Task: estimate the PET-OMat-S+D3(BJ) (machine-learned potential) result for a neutral Sn-on-Cd antisite in CdSnO3 in R32 (30-atom cell, from the pure elements).
Answer: formation enthalpy 0.3 eV